cubic yttrium oxide [Ia-3], pair made of interstitial oxygen and an aluminum substitutional on yttrium (O_i–Al_Y), charge +1, spin 1/2, on the Y site with 6 O at a mean 2.28 Å, about C1 symmetry, nucleus: Al with 5 O at 1.82 to 2.09 Å, part of the defect, 3.03 Å from the atom with the most spin by DFT-HSE06 (remark: this charge is never the stable one; the isotropic part lacks core polarization) => isotropic component of the aluminum-27 hyperfine interaction -4.91 MHz, axial part b of the aluminum-27 hyperfine interaction (A∥ = A_iso + 2b) 0.44 MHz
4H-silicon carbide, pair made of a boron substitutional on carbon and an aluminum substitutional on silicon (B_C–Al_Si), 4H polytype, charge 0, on the C site with 4 Si at 1.89 Å and the Si site with 4 C at 1.89 to 1.90 Å, atom: Al with 3 C at 1.94 Å and 1 B at 2.30 Å, part of the defect by DFT-r2SCAN => Al Bader charge q (ground state) 2.22 e
In2O3 with an amorphous structure, In atom (bonded to 5 O; 3.90 Å from the defect) at interstitial H (charge +1; as a hydroxyl; nearest metals In at 2.4 Å, In at 2.4 Å, In at 2.5 Å, In at 2.7 Å and In at 3.5 Å) by DFT-r2SCAN (remark: such values missed their lab check, which had only other elements; a learned potential made the glass; the structure isn't a minimum in HSE06) => QCC C_Q for In-115 194 MHz, EFG asymmetry parameter η 0.57
CH2-bridged OSG (SiCOH) with CH2 at 25% of the bridging sites (modeled as Si32C16O48H32), reaction Si-O + H2S → Si-SH + H-O of one molecule with one Si-O bond, product structure, for one Si–O bond (1.63 Å, Si–O–Si angle 138°) chosen for a low-lying TS, with 3 O and 1 C around the attacked Si and 2 Si around the leaving O by r²SCAN+rVV10 (remark: the glass is a bond-switching model) => separation between the Si under attack and the departing O 3.87 Å, Si(attacked)–S(molecule) distance 2.11 Å, d(S_molecule–H_transferred) 2.07 Å, d(O_leaving–H_transferred) 0.98 Å
amorphous In-Ga-Zn-O (In:Ga:Zn = 1:3:2), Ga atom (bonded to 4 O; 3.16 Å from the defect) at an O vacancy with one H 3.9 Å away (charge -1; as H on metal; the missing O was bonded to 1 Ga and 3 Zn; the metals nearest to the vacant site are Ga at 1.6 Å, Zn at 1.6 Å, Ga at 2.0 Å, Ga at 3.2 Å and Ga at 3.3 Å) by HSE06 on r²SCAN geometries (remark: such values missed their lab check; a learned potential made the glass; it may ionize in a larger cell; metals trap two of the electrons, and in HSE06 such forms are almost never as stable as charge +1; the sign means little, as η is near 1) => gallium-71 quadrupolar coupling C_Q -10.2 MHz
RhAl(110)/wz-AlN(0001)/RhAl(110) stack in short circuit, 8 cation planes thick, CsCl-type RhAl strained to fit the film, abrupt single-domain model, polarized from bottom to top, with one N moved from the film's outermost layer into the electrode at the top interface, one per 83 Å², neutral cell by PBEsol with a finer k-mesh on r²SCAN+rVV10 geometries (remark: not checked against measurements; the electrode is strained by up to 6.4%) => N transfer energy from the film into the electrode 4.17 eV
ligand exchange between [Te(C3H2O4)(OH)5]⁻ and C3H4O4 yielding [TeO(C3H3O4)2(OH)3]⁻ and H2O in aqueous solution, ligand, in any protonation state: malonate by PBE0-D3(BJ)/SMD//B3LYP-D4 with no outer waters (remark: not checked against measurements, and ωB97M-V/SMD's mean absolute error on binding constants is 9.3 log units) => decimal logarithm of the equilibrium constant K at 25 °C -5.1
clean rutile SnO2(110), O atom (in C5H7O2; bonded to C, and to Sn of the surface; one of 2 alike) of reacted acetylacetone (enol) (split into C5H7O2 (on Sn) and H (on O)), adsorbate coverage of 0.78 per nm² by r²SCAN on r²SCAN+rVV10 geometries (remark: other products may be lower) => ground-state QTAIM charge of O -1.24 e, QTAIM charge of O in the presence of the core hole, including the hole's charge -0.74 e, extra electrons in the adsorbate's Bader volumes with the core hole relative to the ground state (overestimate of charge transfer) 0.23, CLS_max − CLS_min for O 1s over like atoms (initial state) 0.09 eV
a single Nb adatom on bare β-Mo2N(001) by r²SCAN+rVV10 (remark: this method missed its lab check on barriers; the adatom is metastable, as it's lower once it enters or rearranges the surface; the slab's magnetism may be an artefact) => lowest hopping diffusion barrier 0.643 eV
interstitial F in the subsurface of Al/Ru-terminated RuAl(110), weakest-bound of 4 F_ads per cell (5.3 nm⁻²) taken to its lowest-energy F_sub site ≤ 2.15 Å deep, the rest remaining F_ads by rev-vdW-DF2 => F local vibrational mode (LVM) frequency, lowest of three, host frozen 249 1/cm, middle of three vibrational eigenfrequencies with only the F atom free to move 359 1/cm, ν_max(F) (highest of 3 modes, fixed host) 409 1/cm
SiH3Cl* → SiH3* + Cl* on Si-terminated CoSi2(111) with 9.9 Cl nm⁻² preadsorbed, lateral cell area: 1.12 nm² by harmonic transition-state theory on RPBE//rev-vdW-DF2 (remark: the surface itself rearranges; the layer has a lower arrangement that the search missed; the saddle has no imaginary mode on a rigid slab; the layer rearranges into a higher form than its reference, and a lower one may exist; may include a further rebuilding of the surface; DFT didn't follow the whole path; the reactant is unbound in this method, so this means little) => base-10 logarithm of the forward reaction rate constant in s⁻¹ at 200 °C -45.7, base-10 logarithm of the forward reaction rate constant in s⁻¹ at 300 °C -36.0, base-10 logarithm of the forward reaction rate constant in s⁻¹ at 400 °C -29.2
gaseous Cu(acac)(C2H4), name: (acetylacetonato)(ethylene)copper by G0W0@ωB97X-D3(BJ)//ωB97X-D3(BJ) (remark: not checked against measurements) => negative of the energy of occupied level 13 relative to vacuum, counted from the highest, degenerate levels grouped 14.2 eV, negative of the energy of occupied level 14 relative to vacuum, counted from the highest, degenerate levels grouped 14.7 eV, negative of the energy of occupied level 15 relative to vacuum, counted from the highest, degenerate levels grouped 15.0 eV, negative of the energy of occupied level 16 relative to vacuum, counted from the highest, degenerate levels grouped 15.1 eV, negative of the energy of occupied level 17 relative to vacuum, counted from the highest, degenerate levels grouped 15.8 eV, negative of the energy of occupied level 18 relative to vacuum, counted from the highest, degenerate levels grouped 16.0 eV
substitutional F on the O site in amorphous Ga-Zn-O (Ga:Zn = 5:1), O site, d(Ga–O) = 1.84, 1.86 Å and d(Zn–O) = 2.03 Å in the defect-free cell by HSE06 (relaxed in HSE06) (remark: a learned potential made the glass; not checked against measurements; one site in one model; it settled at another place or with other bonds) => Fermi level, counted upwards from the conduction band minimum, at which the ion takes two electrons and parts into a neutral O vacancy and a distant ion (charge +1) -0.14 eV
a single Fe adatom on Cu(100) by RPBE (remark: the same calculation in r2SCAN+rVV10 missed its lab check on barriers) => lowest hopping diffusion barrier 0.524 eV, barrier for replacement of a surface-layer atom by the adatom (exchange process) 0.612 eV
Ga2O3 with an amorphous structure, Ga atom (bonded to 5 O at 1.83 to 2.22 Å), pristine structure from quench run 8 by DFT-r2SCAN (remark: such values missed their lab check; a learned potential made the glass) => gallium-71 quadrupolar coupling C_Q 21.6 MHz, EFG asymmetry parameter η 0.62
the reactant complex of the gas-phase protolysis In(CH3)2F + HF → In(CH3)F2 + CH4, singlet by ωB97M-V//ωB97X-D3(BJ) (remark: not checked against measurements) => enthalpy at 298 K with respect to the infinitely separated reactants -68.8 kJ mol⁻¹